Crystal & Symmetry & Theory & Rigidity modulus [GPa] & Elastic modulus [GPa] & Poisson's ratio (μ) & Volumetric mass density [g/cm3] & Bulk modulus of elasticity [GPa] & Universal elastic anisotropy (A$_{U}$) \\
\hline
Ag$_{2}$CdGeTe$_{2}$Se$_{2}$ & Fmm2 & r²SCAN+rVV10 & 12.6 & 34.8 & 0.38 & 5.88 & 48.3 & 0.71 \\